Calculated properties

We ran r²SCAN+rVV10 on a surface O atom (bonded to 3 Ge; 1.8 Å below the surface's top heavy atom; one of 12 alike) of fluorinated (110) surface of rutile GeO2 with 5.6 terminal and 5.6 bridging F atoms per nm² and found that its shortest bond length O-Ge is 1.86 Å and its longest bond length O-Ge is 1.91 Å.